diffusion of Al along the fcc Ir Σ5 (210)[001] symmetric tilt GB | PBEsol (remark: the same calculation in r2SCAN missed its lab check) | ΔE for moving the solute from its most stable bulk Ir site to the segregation site (negative = downhill): -0.47 eV
amorphous indium gallium zinc oxide with an atomic ratio of In:Ga:Zn = 2:1:3, O atom (neighbours Zn at 1.98 Å (which has 4 O), In at 2.15 Å (5 O), In at 2.20 Å (5 O), In at 2.27 Å (6 O)), pristine structure from quench run 5, 1 eV line broadening, absolute energy scale set by the measured peak of ZnO | LAK with a full core hole on r2SCAN geometries (remark: such values missed their lab check; a learned potential made the glass) | X-ray absorption onset E<sub>onset</sub> at the O K edge (0.25 Mb criterion): 531.71 eV | spectral centroid E<sub>c</sub> of the oxygen K-edge absorption in the range 528 to 548 eV: 538.43 eV | location of the 1st of 3 maxima in the O K-edge absorption cross-section: 533.3 eV | energy of the 2nd of 3 maxima in the oxygen K-edge X-ray absorption spectrum: 538.0 eV | O K-edge absorption peak energy (3rd of 3 peaks): 543.5 eV
formation of HCOO* and H* from HCOOH* on the Ru(0001) slab with Cp preadsorbed at a surface density of 1.3 nm⁻², periodic surface cell of 1.59 square nanometres | rev-vdW-DF2 | d(O–H) at the transition state for the bond being cleaved: 1.36 Å | absolute value of the transition-state imaginary frequency, frozen slab: 1007 cm^-1 | net atomic Bader charges summed over the adsorbate in the transition state: -0.42 e | ZPVE correction to the forward barrier height: -0.18 eV
diamond cubic Si [Fd-3m], Te on Si's site next to Te on Si's site, net spin 1 μB at charge +1 and 0 μB at charge 0 | r²SCAN (remark: depends on the cell's size) | mass-weighted atomic displacement between the relaxed +1 and 0 charge states: 0.85 amu^½ Å | largest single-atom relaxation between charge states +1 and 0: 0.05 Å
monoclinic HfO2 [P21/c], W on Hf's site next to interstitial H, net spin 2 μB at charge -1 and 1 μB at charge -2, in a metastable form at charge -1 | DD-r2SCAN (remark: the host also self-traps holes; such values missed their lab check) | photoluminescence linewidth at 0 K for recombination of a valence-band hole with the defect in charge state -2: 0.51 eV
vapor-phase conversion of RhF<sub>6</sub> and TiCl<sub>4</sub> into RhClF<sub>5</sub> and TiCl<sub>3</sub>F by exchange of ligands | ωB97X-D3(BJ) | new Rh–Cl bond length in the first product: 2.37 Å | Mayer bond order of the first product's new rhodium–chlorine bond: 0.64 | first product's Hirshfeld charge on rhodium: 0.86 e | length of the newly formed Ti–F bond in the second product: 1.73 Å | BO_Mayer(Ti–F) of the new bond in product 2: 1.03 | charge on the titanium centre in the second product by Hirshfeld partitioning: 0.52 e
amorphous indium gallium zinc oxide with an atomic ratio of In:Ga:Zn = 1:1:2, O vacancy with one H 3.6 Å away (charge 0; as H on metal; the missing O was bonded to 1 In, 1 Ga and 2 Zn; the metals nearest to the vacant site are In at 2.0 Å, In at 2.0 Å, Zn at 2.1 Å, Ga at 2.6 Å and Zn at 3.3 Å) | HSE06 (remark: not checked against measurements; a learned potential made the glass; it may ionize in a larger cell) | energy relative to the average of the two neighboring charge states (positive if this form is never stable): 0.99 eV
N diffusion along the coincidence interface of Ir(111) with N-terminated WC-type TaN(0001), domain-matched at 16:13 surface unit cells, 13.9° twist, TaN carrying strains of 2.7% and 2.7% | RPBE (remark: the same calculation in r2SCAN missed its lab check; an idealized interface; some host atoms leave their sites in the lowest form) | energy penalty for interstitial occupancy by N relative to its most stable state there: 0.00 eV
wurtzite AlN, Sc–B defect pair (ScAl–BAl), charge +1, spin 1/2, about Cs symmetry, nucleus: Al with 4 N at 1.88 to 1.90 Å, 4.61 Å from the atom with the most spin, mean of 2 alike | HSE06 | e²qQ/h of ²⁷Al: -1.59 MHz | asymmetry of the EFG tensor: 0.69 | N↑ − N↓ in the atom's Voronoi cell: 0.004 electrons | p-orbital spin population in the atom's PAW sphere: 0.002 electrons | d contribution to the site's PAW-sphere spin magnetisation: 0.001 electrons
intermediate in the aqueous cleavage of the Si-N bond of Si(SiH3)3-NHSiH3 (a cluster model of silicon-rich nitride) by acid hydrolysis with H3O⁺, 3 further explicit waters, etchant at 1 mol/L, associative path; at this point: adduct | ωB97M-V/SMD//B3LYP-D4 | Wiberg bond index (WBI) for the Si-N bond to the departing group: 0.41 | IAO charge on the central Si atom: 0.35 e | leaving-nitrogen IAO charge: -0.94 e | Si-O Wiberg bond order (new bond): 0.33
rearranged form of bare C54-TiSi<sub>2</sub>(001), after adsorbing 15.3 Br per nm², in-plane supercell area: 1.57 nm2 | r2SCAN+rVV10 (remark: a lower structure may exist; a rebuilt layer, which a real surface needn't reach; from a provisional projection; r2SCAN+rVV10's magnetism here may be an artefact) | mean ICOHP prior to modification of the retained back-bonds to Si and Ti neighbours, for surface Ti later bound to 1 newly introduced Br: -1.62 eV | average ICOHP of intact back bonds to Si and Ti after modification, for surface Ti bonded to 1 added Br: -1.59 eV
Al<sub>3</sub>Hf [No. 139], self-supporting film (orientation (112), thickness 0.94 nm), TiAl3-type structure, 4-atomic-layer film | PBEsol on rescaled r2SCAN geometries (remark: this method missed its lab check on elements' work functions) | workfunction ϕ: 4.16 eV
a-GaZnO (Ga:Zn = 1:5), O atom (bonded to 1 Ga and 2 Zn at 1.84 to 1.96 Å) (the higher in coupling of 2 such), quenched sample no. 4, free of defects | r²SCAN (remark: such values missed their lab check; a learned potential made the glass) | ¹⁷O QCC (C_Q): 5.59 MHz | asymmetry η<sub>Q</sub> of the quadrupole coupling tensor: 0.48
HCOO adsorbed on Rh(111) precovered with 1.9 (MeCp) per nm², 1.57 nm² cell | RPBE//rev-vdW-DF2 (remark: the same calculation in rev-vdW-DF2 missed its lab check on clean surfaces; the clean surface's cell may differ in width) | change in adsorption energy relative to the clean surface (positive = weaker binding): 0.04 eV
gaseous Ir(SiH3)(CO)2, name: dicarbonyl(silyl)iridium | G0W0@ωB97X-D3(BJ)//ωB97X-D3(BJ) (remark: not checked against measurements) | vertical ionization energy from occupied level 7 (counted from the HOMO, degenerate levels as one): 12.4 eV | vertical ionization energy from occupied level 8 (counted from the HOMO, degenerate levels as one): 15.1 eV | vertical ionization energy from occupied level 9 (counted from the HOMO, degenerate levels as one): 16.1 eV | vertical ionization energy from occupied level 10 (counted from the HOMO, degenerate levels as one): 17.1 eV | vertical ionization energy from occupied level 11 (counted from the HOMO, degenerate levels as one): 17.8 eV | vertical ionization energy from occupied level 12 (counted from the HOMO, degenerate levels as one): 19.1 eV
O vacancy near the interface of orthorhombic Hf<sub>0.5</sub>Zr<sub>0.5</sub>O<sub>2</sub>(100) on amorphous Al<sub>2</sub>O<sub>3</sub>, 4.6 Å from interface 2 on the o-Hf<sub>0.5</sub>Zr<sub>0.5</sub>O<sub>2</sub> side, site with 1 Hf and 2 Zr neighbours | HSE06 (remark: one site in one model) | total spin magnetic moment (q = +2): 0.00 Bohr magnetons | minimum Hf-Zr distance across the vacancy (q = +2): 3.83 Å
O-site vacancy in amorphous quaternary In–Ga–Sn–O, In:Ga:Sn = 4:1:1 | r²SCAN (remark: a learned potential made the glass; not checked against measurements; the RPA puts such levels lower in energy; leaves out sites that trap nothing; some of its traps are shallow in r2SCAN, and may ionise in a larger cell) | std. dev. of the charge-state transition level ε(+2/0) over sites: 0.48 eV | site-to-site standard deviation of the +2/0 thermodynamic transition level, allowing any energy-lowering hop in each charge state: 0.44 eV | σ[ε(+2/0)] over sites, both charges kept on one site: 0.30 eV
wurtzite-structure AlN containing 16.7 at.% magnesium and 16.7 at.% silicon relative to total cations, (0001) film, -2% biaxial strain, Al<sub>32</sub>Mg<sub>8</sub>Si<sub>8</sub>N<sub>48</sub> SQS cell, homogeneous polarization switching via the h-BN-like structure | r²SCAN (remark: not checked against measurements) | polarisation switching barrier: 575.5 meV per formula unit | relative energy of the reversed state (initial state = 0, dopants not redistributed): 0.8 meV per formula unit | P<sub>sp</sub> (half the switching charge along c): 143.7 μC cm⁻²
CZr [No. 225], vacancy-mediated migration of Si, Zr-site substitutional–vacancy pair, vacancy also on the Zr site | PBEsol on r2SCAN geometries (remark: not checked against measurements) | binding energy of the solute–vacancy pair (positive values mean binding): 2.72 eV
amorphous Al2O3 between TaN(001) electrodes with 4.8 more O per nm², O atom (bonded to 2 Al at 1.72 to 1.74 Å and 1 La at 2.36 Å; bonded to the added La; 2.8 Å into the amorphous Al2O3 from the electrode's outer plane) at La on Ta's site (0.8 Å outside the electrode's outer plane) in a stack | LAK ΔSCF on r2SCAN geometries (remark: atoms' shifts narrowly missed their lab check; one small model of the interface; the stack has a lower, rebuilt form; includes a wider rearrangement of the stack; atoms move off their sites) | E<sub>B</sub>(O 1s, with defect) − E<sub>B</sub>(O 1s, same atom without defect): -0.45 eV
MgO [Fm-3m], Mn on Mg's site, charge +2, spin 3/2, about Oh symmetry, nucleus: Mn with 6 O at 1.93 Å, part of the defect and with the most spin | PBEsol on HSE06 geometries (remark: not checked against measurements) | ⁵⁵Mn quadrupole coupling constant C<sub>Q</sub>: 0.00 MHz
CH3 adsorbed on Mo(321) precovered with 6.3 I per nm², 1.11 nm² cell | RPBE//rev-vdW-DF2 (remark: the same calculation in rev-vdW-DF2 missed its lab check on clean surfaces) | ΔE<sub>ads</sub> (negative for stable adsorption): -1.48 eV | change in adsorption energy relative to the clean surface (positive = weaker binding): 0.87 eV
otherwise clean Ge(001)-2×1, reaction F* + H* → HF(g) (recombinative desorption) at neighbouring atoms of two dimers in one row (Ge-F and Sn-H), 2.56 nm² cell | transition-state theory on RPBE//r2SCAN+rVV10 (remark: r2SCAN+rVV10 missed its lab check on barriers) | base-10 logarithm of the barrier-crossing rate constant in s⁻¹ at 300 °C: 2.7 | base-10 logarithm of the barrier-crossing rate constant in s⁻¹ at 400 °C: 4.2 | base-10 logarithm of the barrier-crossing rate constant in s⁻¹ at 500 °C: 5.3
4H-CSi, substitutional Re impurity at the C site (ReC), 4H host, 1×10²⁰ cm⁻³ of Re shifted off k-type C sites, each with q = +1 and 2 unpaired e⁻, scattering by free electrons and holes ignored | PBEsol (partly with r2SCAN force constants) + T-matrix and Boltzmann transport (remark: the same calculation in r2SCAN missed its lab check on dopants that give free carriers; the defect's scattering is probably a little low; leaves out scattering by the defect's spin or reorientation; from a small supercell, whose images affect the defect strongly) | κ<sub>lat</sub> perpendicular to c at 300 K: 103 W/(m·K) | lattice contribution to the thermal conductivity in the c direction at 300 K: 95.8 W/(m·K)
hafnon (HfO<sub>4</sub>Si), H–B defect pair (H<sub>i</sub>–B<sub>Si</sub>), charge -1, spin 1/2, about C1 symmetry, nucleus: O with 1 Si at 1.65 Å and 2 Hf at 2.10 to 2.12 Å, 2.61 Å from the atom with the most spin | HSE06 (remark: this charge is never the stable one) | p-orbital spin population in the atom's PAW sphere: 0.035 electrons
Sn_1 on Au(100) | PBEsol (remark: the same calculation in r2SCAN+rVV10 missed its lab check on barriers) | lowest hopping diffusion barrier: 0.774 eV
regular Si-Si bond with added H and OH near the interface of SiO2 on Si0.75Ge0.25(001) strained to Si, in the Si<sub>0.75</sub>Ge<sub>0.25</sub>, 1.6 Å away from interface 1 | TASK (remark: one site in one model; shallow levels aren't counted; a lower structure may be missing; its depth differs with its charge) | equilibrium defect charge state across the full band gap of Si<sub>0.75</sub>Ge<sub>0.25</sub>: 0.00 e
AlH3(N(CH3)3) adsorbed on Al/Sc-terminated Al3Sc(111) precovered with 5.2 I per nm², periodic surface cell of 1.16 square nanometres | optB88-vdW//rev-vdW-DF2 (remark: the same calculation in rev-vdW-DF2 missed its lab check on clean surfaces; the layer rearranges into a higher form than its reference, and a lower one may exist; an adsorbed state may be short-lived; it may split as it lands) | change in adsorption energy relative to the clean surface (positive = weaker binding): 0.30 eV
a shorted capacitor of wurtzite Al0.67Sc0.33N (0001) on Pt(111) and under Pd(111), 8 cation planes thick, ordered alloy with zigzag chains of the rarer cation, fcc Pt and fcc Pd strained to fit the film, abrupt single-domain model, polarized away from the top interface, planes counted from the interface that the polarization points away from | r2SCAN+rVV10 (remark: not checked against measurements) | DOS(E<sub>F</sub>) of cation plane 7: 0.0099 per eV per cation | DOS(E<sub>F</sub>) of cation plane 8: 0.018 per eV per cation
gas-phase abstraction Cu(P(CH3)3)(acac) + Cl → Cu(P(CH2)(CH3)2)(acac) + HCl, acac: acetylacetonate | PW6B95-D3(BJ)//ωB97X-D3(BJ) (remark: the same calculation in ωB97M-V missed its lab check on transition metals' reaction enthalpies) | H(products) − H(reactants) at 298 K: -25.5 kJ mol⁻¹
Si<sub>52</sub>N<sub>56</sub>H<sub>16</sub> model of Si-rich a-SiN:H with 13% hydrogen content, reaction Si-H + HBr → Si-Br + H2 of one molecule with one Si-H bond, at one 1.48 Å bond picked as typical, with the attacked Si bonded to 1 H and 3 N, and the leaving H to 1 Si, in the product | r2SCAN+rVV10 (remark: the glass is a bond-switching model; the molecule splits at another bond first) | attacked-Si Bader charge: 3.00 e | Bader charge on the Br atom of the molecule: -0.70 e
gaseous W(CO)5(PMe3), name: pentacarbonyl(trimethylphosphine)tungsten | r2SCAN-D4//ωB97X-D3(BJ) (remark: not checked against measurements) | ionization energy without geometry relaxation: 7.74 eV | adiabatic ionisation potential (AIP): 7.66 eV